Simulation summary

r2SCAN+D3(BJ)-ATM+SOC predicts that SnSc$_{4}$AsTe$_{2}$ [No. 10] has an electronic density of states near the Fermi level (within about 0.2 eV) of 0.358 states/eV per atom.